Calculated properties

clean Si-Co-Si trilayer-terminated CoSi$_2$(111), C atom (in C4H12NSi; bonded to 2 H, N and C; one of 2 alike) of reacted SiH3(NEt2) (split into C4H12NSi (on Co and Si) and H (on Co and Si)), coverage 0.91 per nm²; PBEsol ΔSCF on r²SCAN+rVV10 geometries (remark: its lab check passed, but had no case like this; other products may be lower); core-level C 1s binding energy (from the Fermi level, calibrated to one measured line) 285.64 eV
gas-phase dissociative electron attachment e⁻ + CoCp2 → CoCp + Cp⁻; r²SCAN-D4//ωB97X-D3(BJ) (remark: not checked against measurements; a ground state's spin is unsure); thermochemical threshold energy at 0 K 2.29 eV
OH-terminated amorphous SiO$_2$ (4.1 OH nm⁻²), tetrakis(dimethylamido)hafnium adsorbed on a full inhibitor layer of trimethoxy(phenyl)silane (bound by SiPh(OMe)3 + H* → SiC8H11O2* + CH4O; 2.1 per nm²), 1.45 nm² cell, gas at 10 Pa; transition-state theory on rev-vdW-DF2//r²SCAN+rVV10 (remark: not checked against measurements; one patch of a glass that a learned potential made; the slab has a lower form; with estimated vibrations); log10 of the equilibrium fractional coverage by the intact molecule, ignoring reactions (250 °C) -8.5
NH$_2$/NH-terminated amorphous Si$_3$N$_4$ (4.3 NH$_2$/nm², 4.3 NH/nm²), reaction Ru(tmm)(CO)3 → Ru(tmm)(CO)2* + CO (Ru(tmm)(CO)3 = tricarbonyl(trimethylenemethane)ruthenium) at a full inhibitor layer of butylamine (bound by BuNH2 → C4H11N*; 1.7 per nm²), less one molecule per cell,, 1.16 nm² cell, gas at 10 Pa; transition-state theory on optB88-vdW//r²SCAN+rVV10 (remark: not checked against measurements; a lower path may exist; an unconfirmed saddle; its edge-sharing tetrahedra may be unusually reactive; one patch of a glass that a learned potential made; other bonds change too; the slab has a lower form; the top may be a constrained point on the way into the layer; with estimated vibrations); log10 of the net rate per site in s⁻¹, ignoring competing reactions (150 °C) -8.3; log10 of the net rate per site in s⁻¹, ignoring competing reactions (250 °C) -6.8; log10 of the net rate per site in s⁻¹, ignoring competing reactions (350 °C) -5.7
Cu + Sb system (two neutral atoms in free space), lowest electronic state found, spin-unrestricted; scalar-relativistic r²SCAN; net number of unpaired spins (1.4 Å apart) 2; net number of unpaired spins (1.5 Å apart) 2; net number of unpaired spins (1.6 Å apart) 2; net number of unpaired spins (1.8 Å apart) 2; net number of unpaired spins (2 Å apart) 2; net number of unpaired spins (2.2 Å apart) 2
bare Ru(0001) versus amorphous SiO2 with 4.1 OH per nm², initial uptake of (2,4-dimethylpentadienyl)(ethylcyclopentadienyl)ruthenium after the inhibitor 3-hexyne (100 Pa; a layer with a one-molecule gap in each cell wherever it stays), precursor at 10 Pa; transition-state theory on r²SCAN+rVV10 (no better than guessing on published processes) (remark: this method missed its lab check on sticking probabilities; first steps on ideal surfaces, not a film's selectivity; one patch of a glass that a learned potential made; the limits are for a further step that takes 1 s or no time; the slab has a lower form; this approach missed its lab check on selectivity; uptake on Ru(0001) is rough; uptake on SiO2 is rough); lower limit of log10 of the uptake rate on Ru(0001) over that on SiO2 (150 °C) -10.4; upper limit of log10 of the uptake rate on Ru(0001) over that on SiO2 (150 °C) -2.6
SiCl$_3$F* dissociation to SiCl$_2$F* + Cl* on the NiSi(111) surface exposing both Ni and Si; r²SCAN+rVV10//rev-vdW-DF2 (remark: the same calculation in rev-vdW-DF2 missed its lab check); activation barrier from the adsorbed reactant 0.63 eV; energy of the transition state relative to the gas-phase reactant 0.21 eV
initially bare Si(100), with buckled dimers (p(2×2)), after adsorbing 10.2 Br per nm², removal of one surface atom as SiBr3(g), 1.18 nm² cell; HSE06//r²SCAN+rVV10 (remark: not checked against measurements; a rebuilt layer, which a real surface needn't reach; an upper bound); removal energy (at the easiest site found, with any ligands taken from the surface) 1.84 eV
In3AlAs4 (space group P-43m), Fe on In's site, an ordered alloy, with the pure elements as reservoirs; HSE06 (remark: a hybrid suits this metal reservoir poorly; not checked against measurements); formation energy with Fermi level in mid gap 0.95 eV; most stable charge with Fermi level in mid gap -1 e; formation energy with Fermi level at valence band top (charge 0) 1.05 eV; formation energy with Fermi level at valence band top (charge -1) 1.47 eV
Ta (space group Im$\bar{3}$m, no. 229), Ta-site Cu impurity at the edge dislocation (b = 1/2⟨111⟩), Burgers vector 1/2⟨111⟩, line along ⟨112⟩, glide plane (110), one defect per 8.0 Å of line; RPBE on PBEsol geometries (remark: the same calculation in r2SCAN missed its lab check); binding energy to the dislocation (positive if they attract) 0.68 eV
fluorinated α-Al$_2$O$_3$(0001) with 15.3 F/nm², 1.37 nm² cell; HSE06-D3(BJ)//r²SCAN+rVV10; highest occupied level of the slab (relative to vacuum) -10.19 eV; lowest unoccupied level of the slab (relative to vacuum) -1.50 eV
O on Se's site in free-standing monolayer GeSe (puckered); rev-vdW-DF2 (remark: one charge is never the lowest in HSE06 (negative U); an unsure charge correction; such values missed their lab check); transition level above valence band (-1/-2) 1.18 eV; transition level below conduction band (-1/-2) 0.01 eV; transition level relative to the vacuum level (-1/-2) -3.53 eV